r2SCAN+rVV10 run on Ba2NdO6Sb [R-3, rhombohedral] (remark: 4f levels left out) finished: calculated Eg = 4.87 eV
Boltzmann equation in r2SCAN run on CuLuO2 [P63/mmc, hexagonal] finished: fractional contribution of intermode tunnelling to κph at T = 300 K from the phonon Boltzmann equation in r2SCAN = 0.62 %, κL anisotropy (max/min) at 300 K from the r²SCAN phonon BTE = 1.08, worst-direction phonon thermal conductivity kph at 300 K (Boltzmann transport, r2SCAN) = 19.88 W m-1 K-1, average frequency-normalised phonon linewidth at 300 K (Boltzmann transport, r2SCAN) = 1.47 %, average lattice thermal conductivity at 300 K (r2SCAN) = 20.4 W m-1 K-1
HSE run on pyrochlore Hf2La2O7 finished: calculated direct band gap = 5.95 eV, calculated band gap in the presence of spin-orbit coupling = 5.87 eV, volumetric mass density = 7.95 g/cc, ΔE vs. competing phases = -66 meV atom⁻¹; vs expt.: density = 7.84 g/cm³ (pyrochlore); Hf2La2O7 (Fd-3m): band gap = 5.6 eV (film, photoconductivity)
r²SCAN run on Ca2MnO4 [I4/mmm] finished: max. atomic moment = 2.36 μB, magnetic polarization J = 0.00 T, energy change from FM to the most stable non-FM ordering = -85 meV per magnetic atom; vs expt.: ordered moment = 2 μB (tetragonal, for Mn, 4.2 K)
r²SCAN run on CuOZr3 [Cmcm, orthorhombic] finished: volumetric mass density = 7.14 g/cc, ΔE vs. competing phases = 8 meV atom⁻¹, cohesive energy per atom = 6.04 eV/atom, total DOS at the Fermi energy = 0.74 per eV per atom
r²SCAN run on Bi4CuLa2 [P-4m2, tetragonal] finished: bulk modulus = 58 GPa
r²SCAN run on Mg2ZrSn [Fm-3m] finished: average volume per atom = 21.9 Å^3/atom
r²SCAN run on OZn2Zr4 [P4/mmm, tetragonal] finished: shear modulus = 45 GPa, elastic modulus = 121 GPa
r²SCAN run on Ga3Sb3Ti10 [Fmm2, orthorhombic] finished: average volume per atom = 17.3 Å^3/atom
r2SCAN, from the Fermi surface run on HfNTa2 [P4/nmm, tetragonal] finished: average Drude plasma frequency = 4.77 eV
r²SCAN run on Al2CuIr [Cmme, orthorhombic] finished: bulk resistivity at room temperature = 25.0 μΩ cm
r²SCAN run on O9V4 [Pnma, orthorhombic] finished: volumetric mass density = 3.85 g/cc, ΔE vs. competing phases = 7 meV atom⁻¹, cohesive energy per atom = 5.96 eV/atom, total DOS at the Fermi energy = 0.11 per eV per atom; vs expt.: density = 3.77 g/cm³ (orthorhombic, X-ray density)
HSE06 with independent particles run on Ag3Ga3Se8Si [P-4, tetragonal], wavelength: 589 finished: ε∞ (HSE06-IPA) = 6.30
r²SCAN run on Cu4S3Tl [P4/mmm, tetragonal] finished: volumetric mass density = 6.58 g/cc, ΔE vs. competing phases = 6 meV atom⁻¹, cohesive energy per atom = 3.62 eV/atom, total DOS at the Fermi energy = 0.45 per eV per atom
HSE06+D3 run on SmPt3H3 [P63/mmc] finished: average volume per atom = 11.2 Å^3/atom
r²SCAN run on FeGe3La [I4mm, tetragonal], (112) surface finished: γ_surf = 1.02 J/m^2
Boltzmann equation in r2SCAN run on AsCaP2 [P-1, triclinic], temperature: 300 (remark: without scattering by electrons) finished: average lattice thermal conductivity at 300 K (r2SCAN) = 4 W m-1 K-1, worst-direction phonon thermal conductivity kph at 300 K (Boltzmann transport, r2SCAN) = 2.75 W m-1 K-1, κL anisotropy (max/min) at 300 K from the r²SCAN phonon BTE = 1.88
r²SCAN run on Pd5Si2 [C2/c] finished: shear modulus = 33 GPa, elastic modulus = 94 GPa
r2SCAN+U with the gap of HSE06, with independent particles run on Mg11O26V6 [P-1, triclinic], gap: HSE06, wavelength: 223, period: 100, width: 30, height: 150 finished: optical constant n of the film at a wavelength of 223 nm = 2.67, Im(ñ) of the film at 223 nm = 0.55
r2SCAN+rVV10 run on Li2SO4 [P21/c] finished: heat of formation = -2.03 eV/atom; vs expt.: Li2SO4 (A): formation enthalpy = -342.8 kcal/mol (298 K)
r²SCAN run on RuZr4 [I4/m, tetragonal] finished: majority-minus-minority spin polarisation of the current = 0.00 %, lowest Drude plasma frequency in any crystal direction = 3.67 eV, plasma frequency maximized over polarization directions = 5.04 eV, ρλ product = 10.7 10⁻¹⁶ Ω m², (ρλ)_min (best transport axis) = 7.3 10⁻¹⁶ Ω m², worst-axis ρλ product = 13.9 10⁻¹⁶ Ω m²
r²SCAN run on ZrRhCu [Cmcm] finished: heat of formation = -0.58 eV/atom
r2SCAN+rVV10 run on Pt5Sr [P6/mmm, hexagonal], (30-31) surface finished: γ_surf = 1.88 J/m^2
r²SCAN run on Y2MgTe4 [Fd-3m] finished: magnetization M = 0.00 μ_B/atom
DD-RSH-CAM run on Mg(ClO4)2 [P21/c] finished: calculated DD-RSH-CAM direct–fundamental gap difference Eg,dir − Eg = 0.04 eV
r²SCAN run on CCr2Ga [P63/mmc, hexagonal] finished: rms electron velocity at the Fermi level = 2.72 10⁵ m/s, unscreened plasma frequency along a = 2.86 eV, b-axis plasma energy ħω_p = 2.86 eV, plasma frequency along the c axis = 1.32 eV
r2SCAN+DMFT at 600 K with a fixed double counting run on Fe13Pt3 [Pm-3m], double counting: fixed, bands: r2scan, kelvin: 600 finished: resistivity change with the assumed scattering rate scaled by 0.1 = 9 %, paramagnetic-state power factor at 600 K from dynamical mean-field theory = 0.0 μW/(cm K²), paramagnetic DMFT electronic thermal conductivity at 600 K = 17.9 W m-1 K-1
vdW-DF-cx run on Hf4IrTl [P4/mmm, tetragonal] finished: average volume per atom = 20.1 Å^3/atom
HSE run on Cl6Cs2NaSb double perovskite [Fm-3m, cubic] finished: calculated direct band gap = 4.07 eV
r2SCAN+DMFT at 600 K with a fixed double counting run on Fe8Ga2Si [C2/m] finished: resistivity change with the assumed scattering rate scaled by 0.1 = 2 %, paramagnetic-state power factor at 600 K from dynamical mean-field theory = 0.3 μW/(cm K²), paramagnetic DMFT electronic thermal conductivity at 600 K = 10.0 W m-1 K-1
rev-vdW-DF2 run on F3HgNa [R3c, rhombohedral] finished: magnetization M = 0.00 μ_B/atom
r2SCAN+rVV10 run on RbScF4 [Pmmn], (001) surface (remark: perhaps lowered by a distortion) finished: γ_surf = 0.45 J/m^2